Calculated properties

Task: estimate the r2SCAN+rVV10 result for the band of the O-H stretch of OH bonded to two Al (mixed with the O-H stretch of weakly hydrogen-bonded OH bonded to two Al; one mode per cell) at the reacting site after the step O-H* + SiH2Cl2 → O-SiH2Cl* + HCl on hydroxylated α-Al2O3(0001) surface with 15.3 bridging OH groups per nm² (1.4 nm² cell) (remark: such values missed their lab check in r2SCAN+rVV10; the product may have lower forms; rough for a hydrogen-bonded group).
Answer: anharmonic wavenumber (Morse estimate) 3590 cm-1

Q: What does r2SCAN+rVV10 give for the band of the N-H stretch of hydrogen-bonded NH3 bonded to Al (the higher in wavenumber of 2 such; 3 modes per cell) on AlN(0001) with three NH2 and one NH3 per four surface Al atoms (one adsorbate on each) (1.0 nm² cell) (remark: the slab has an unscreened polarization field; rough for a hydrogen-bonded group)?
A: The anharmonic wavenumber (Morse estimate) is 3012 cm-1.

Task: estimate the r2SCAN+rVV10 result for the band of the antisymmetric N-H stretch of weakly hydrogen-bonded NH2 bonded to Si (3 modes per cell) at the reacting site before the step N-H* + Hf(OMe)4 → N-Hf(OMe)3* + MeOH on β-Si3N4(0001) with NH2 and NH coverages of 6.0 and 6.0 nm⁻² (1.5 nm² cell) (remark: such values missed their lab check in r2SCAN+rVV10; rough for a hydrogen-bonded group).
Answer: anharmonic wavenumber (Morse estimate) 3442 cm-1

Q: What does r2SCAN+rVV10 give for the band of the O-H stretch of hydrogen-bonded OH bonded to Mo and Si (one mode per cell) at the reacting site after the step Mo(CO)6 → Mo(CO)5* + CO on α-cristobalite SiO2(101) slab bearing 4.9 single silanols (≡Si-OH) per square nanometer of surface (1.6 nm² cell) (remark: such values missed their lab check in r2SCAN+rVV10; the product may have lower forms; rough for a hydrogen-bonded group)?
A: The anharmonic wavenumber (Morse estimate) is 3311 cm-1.

Q: What does r2SCAN+rVV10 give for the band of the N-H stretch of weakly hydrogen-bonded NH bonded to Mo and Si (one mode per cell) at the reacting site after the step N-H* + MoO2Cl2 → N-MoO2Cl* + HCl on 2×1-reconstructed (100) face of silicon with each row consisting of identically oriented NH2–Si–Si–H dimers (1.2 nm² cell) (remark: the product may have lower forms; rough for a hydrogen-bonded group)?
A: The anharmonic wavenumber (Morse estimate) is 3011 cm-1.

Q: What does r2SCAN+rVV10 give for the band of the O-H stretch of hydrogen-bonded OH bonded to two Hf (one mode per cell) at the reacting site before the step OH* + aniline → NHPh* + H2O on hydroxyl-terminated monoclinic HfO2(-111) with 2.3 terminal and 2.3 bridged OH per nm² (1.3 nm² cell) (remark: such values missed their lab check in r2SCAN+rVV10; rough for a hydrogen-bonded group)?
A: The anharmonic wavenumber (Morse estimate) is 2813 cm-1.